DFT results

crystal & space group & system & method & remark & result \\
\hline
Sc₉SbGe₆ & P6̄, hexagonal & small pair separation & HSE06 & - & density of states within about 0.4 eV of the Fermi energy 0.488 states/eV per atom \\
SrPb₂Te₂Se & Immm, orthorhombic & - & PBEsol & doubtful & ε∞ (isotropic average) 15.56; directionally averaged long-wavelength refractive index 3.944 \\
Sc4P3Te & P63/mmc & neutral P vacancy (site 1 of 2), 48-atom cell, from the pure elements & PBEsol & - & defect formation enthalpy ΔHf 3.3 eV \\
Nb3In & Pm-3n & Mn substituting for Nb, 1 in 24 & PBEsol & - & substitution energy E_sub 0.5 eV \\